PBEsol+D3 predicts that As<sub>2</sub>Te<sub>3</sub> [C2/m] has an atomic volume of 27 Å^3/atom.
r²SCAN+SOC predicts that AuSnSb [P3m1] (at 6 GPa) has a DOS within ~0.2 eV of E<sub>F</sub> of 0.391 states/eV per atom and a mean Fermi speed of 11.61 10⁵ m/s.
r2SCAN predicts that VLi₂RbO₄ [I-42m] has a static dielectric constant κ of 11.
PBEsol gives LaTi5Al4 [P4/mmm] a DOS within ~0.2 eV of E<sub>F</sub> of 1.207 states/eV per atom.
optB88-vdW gives Ti<sub>6</sub>HfAl [P-6m2] an atomic volume of 18 Å^3/atom.
r2SCAN gives Zr<sub>3</sub>In<sub>2</sub>Zn [P4/mmm] an intrinsic resistivity at 300 K of 31 μΩ·cm.
PET-MAD-S 1.6 (machine-learned potential) gives SrAg<sub>2</sub>S<sub>2</sub> [P-3m1] a ΔE<sub>f</sub> of -1.1 eV per atom.
r2SCAN predicts that elpasolite Cs<sub>2</sub>LiYBr<sub>6</sub> has a calculated electronic band gap of 4.6 eV. In the lab, Cs2LiYBr6 (Fm-3m) shows a band gap of 5.7 eV.
PBEsol gives In<sub>2</sub>Ga<sub>3</sub>P<sub>3</sub>As<sub>2</sub> [R3m] (remark: doubtful: two programs disagree under PBEsol) a c-axis lattice thermal conductivity at room temperature of 11.03 W m-1 K-1 and a κ<sub>l</sub>,avg (300 K, no isotope scattering) of 16.85 W m-1 K-1.
HSE06 gives Na<sub>2</sub>AgNbO<sub>4</sub> [I-42m] an electron effective mass of 0.64 m_0.
PBEsol predicts that CuBiIn<sub>4</sub> [P4/mmm] has an atomic volume of 26 Å^3/atom.
PBEsol predicts that YCu<sub>3</sub>Zn<sub>2</sub> [Cmmm] has a bulk modulus of 114 GPa.
r2SCAN gives LaCoPtAs<sub>2</sub> [I-4m2] (remark: doubtful) a maximum zone-centre vibrational frequency of the computational cell of 230.4 1/cm.
r2SCAN predicts that Ag<sub>2</sub>GeO<sub>3</sub> [Cc] (remark: doubtful) has a hole effective mass m<sub>h</sub>* harmonically averaged over directions of 3.110 m_0.
HISS predicts that MgCaAuAg [F-43m] has a DOS within ~0.2 eV of E<sub>F</sub> of 0.357 states/eV per atom, a mean Fermi speed of 10.57 10⁵ m/s, a G<sub>VRH</sub> of 13.15 GPa, a polycrystalline Young's modulus (Hill) of 36.47 GPa, an elastic stiffness constant C<sub>11</sub> of 73.91 GPa and an elastic stiffness constant C<sub>12</sub> of 43.62 GPa.
PET-OMat-S (machine-learned potential) gives WRu<sub>3</sub>O<sub>8</sub> [Immm] a bulk modulus of 230 GPa.
r2SCAN predicts that KFeO<sub>3</sub> [R3] (remark: doubtful) has a hole effective mass m<sub>h</sub>* harmonically averaged over directions of 4.240 m_0.
CHGNet 0.3.0 (machine-learned potential) predicts that Ba3SrO4 [Pm-3m] has an atomic volume of 21 Å^3/atom.
optB88-vdW gives Y<sub>2</sub>Ir<sub>2</sub>In [Immm] (+1.5% (100) biaxial strain) a DOS within ~0.2 eV of E<sub>F</sub> of 0.687 states/eV per atom.
HSE06 gives Li<sub>6</sub>Cl<sub>2</sub>IBr<sub>3</sub> [P1] a calculated electronic band gap of 5.7 eV.
r2SCAN predicts that PbZn3Se2Te2 [Pm] has an atomic volume of 28 Å^3/atom.
HSE06 predicts that Pd<sub>3</sub>Cu<sub>2</sub>Ge [Cmmm] (under uniaxial strain of -3% in the [010] direction) has a min. optical phonon freq. at Γ (imag. as negative) of 87.13 1/cm.
r2SCAN predicts that BeZnSi2P4 [I-4] has an atomic volume of 18 Å^3/atom.
HSE06 predicts that Ta<sub>4</sub>AlC<sub>2</sub>As [P-6m2] has a calculated electronic band gap of 0.0 eV.